crystal & case & method & result \\
\hline
2H-AlN & Y$_{Al}$-Ti$_{Al}$ complex, charge 0, spin 1/2, about Cs symmetry, nucleus: Al with 4 N at 1.87 to 1.90 Å, 3.17 Å from the atom with the most spin, mean of 2 alike & HSE06 & quadrupole coupling eQVzz/h of ²⁷Al 1.90 MHz; field-gradient asymmetry η 0.62; net spin on the atom (in its Voronoi cell) 0.004 electrons; net s spin on the atom (in its PAW sphere) 0.002 electrons; net p spin on the atom (in its PAW sphere) 0.002 electrons \\
corundum (Al$_{2}$O$_{3}$) & Mn$_{Al}$, charge -1, spin 5/2, about C3 symmetry, nucleus: Al with 6 O at 1.83 to 2.02 Å, 2.82 Å from the atom with the most spin, mean of 3 alike & DD-PBE0 on HSE06 geometries & quadrupole coupling eQVzz/h of ²⁷Al 2.01 MHz; net spin on the atom (in its Voronoi cell) 0.000 electrons \\